formula & space group & functional & remark & formation energy from the elements [eV per atom] \\
\hline
CoFe2Si & Fm-3m & PBEsol & - & -0.30 \\
HgPbSeTe & R3m & PET-OMat-S (machine-learned potential) & - & -0.20 \\
In2N3Zr5 & R-3m & PBEsol & - & -1.37 \\
AlBiTe & Pnma & mBEEF & doubtful: it includes the strain energy of another functional's geometry & -0.29 \\
InB4N2Sb3 & R3m & BEEF-vdW & - & 0.67 \\
CoFe6Ni3Pd2 & P4mm & PET-OMat-S (machine-learned potential) & - & -0.03 \\
Ag6AlCu3In2 & C2/m & LDA & doubtful: it includes the strain energy of another functional's geometry & 0.01 \\
InAlO2 & Cm & MACE-MPA-0 (machine-learned potential) & - & -2.14 \\